Calculated properties

| Compound | Symmetry | Method | Result |
|---|---|---|---|
| Fe4NbP2 | P42/mnm | r2SCAN | bare conduction-electron plasma energy Ep 2.84 eV; minimum Drude plasma frequency over polarization directions 2.66 eV; first (lowest) plasmon energy 21.42 eV; solar-weighted absorptance of an optically thick sample 42 %; luminous transmittance of a 10 nm thick film 19 %; energy width ΔE of the hyperbolic window 0.00 eV |
| Ni2NdSb2 | P4/nmm | r2SCAN | plasma energy ħω_p 3.81 eV; rms Fermi velocity ⟨v_F²⟩^(1/2) 5.31 ×10⁵ m/s; ρλ 19.2 ×10⁻¹⁶ Ω m²; lowest plasma frequency ωp 3.31 eV; maximum Drude plasma frequency 4.03 eV; resistivity scaling figure of merit ρλ for the best axis 16.7 ×10⁻¹⁶ Ω m² |